Crystal, Case, Functional, Remark, ¹¹⁵In NQCC (C_Q) [MHz], Quadrupolar asymmetry parameter ηQ
amorphous InGaZnO4 (cooled at 3 K/ps), "In atom (with a share of the trapped electrons; neighbours O at 2.14, 2.29 and 2.37 Å; H at 2.16 Å; nearest metal In at 2.96 Å; 1.62 Å from the defect) at an O vacancy holding one H (charge -1; as H on metal; the missing O was bonded to 3 In; nearest metals In at 1.6 Å, In at 2.1 Å, In at 2.2 Å, Ga at 2.9 Å and Ga at 3.5 Å)", HSE06 on r2SCAN geometries, "such values missed their lab check, which had only other elements; a learned potential made the glass; metals trap two of the electrons, and in HSE06 such forms are almost never as stable as charge +1", -425, 0.37